First-principles data

Compound & Symmetry & Method & Volume per atom [A^3/atom] \\
\hline
niobium titanium nitride Nb2TiN3 & I4/mmm & DFT (PBEsol) & 10.1 \\